DFT results

Crystal & Symmetry & System & Method & Remark & Result \\
\hline
HgPb4S3Se2 & I4/mmm & - & PBEsol & - & incompressibility 48 GPa \\
Hf$_4$NbCN$_4$ & #160 & in the Ti$_4$NbCN$_4$ lattice & BEEF-vdW & - & calculated band gap E$_g$ 0.00 eV \\
Rb2UBr6 & #225 & biaxial ε_∥ = +4.5%, (001) plane & PBEsol+SOC & doubtful & density of electronic states g(E) within roughly 0.2 eV on either side of the Fermi level 0.691 states/eV per atom \\
Cd$_2$Zn$_4$SeTe$_5$ & #156 & - & Stillinger-Weber (force field) & without LO-TO splitting & top zone-centre optical mode 293 cm^-1 \\
TaSi$_7$C$_3$Ge$_5$ & #160 & - & PBEsol & - & cell volume per atom 17.0 Å3/atom \\
FePtSe & #164 & - & r²SCAN+D3(BJ) & - & magnetic moment per atom 0.95 μ_B/atom \\
CrPd$_9$Au$_2$ & #139 & I4/mmm atomic arrangement with 56% mixed pairs & PBEsol & - & calculated band gap E$_g$ 0.00 eV \\
La$_6$In$_2$SnGe & #22 & - & r²SCAN & - & formation energy from the elements -0.67 eV/atom \\
CuCdGe$_2$As$_4$ & #82 & +2.4% biaxial strain in (001), no Poisson relaxation & PBEsol & doubtful: the average over energy may be far from the value at the Fermi level itself, and can even change the other way & density of electronic states g(E) within roughly 0.2 eV on either side of the Fermi level 0.474 states/eV per atom \\
Ca2Co2Cu & Immm & spins parallel & HSE06 & - & calculated band gap E$_g$ 0.00 eV \\
SrLi$_2$O$_2$ & #141 & - & PBEsol & - & cell volume per atom 13.4 Å3/atom \\
Mg$_3$Cd$_4$Se$_7$ & #160 & - & HLE16 & - & hole eff. mass (directional harmonic avg.) 0.654 m_0 \\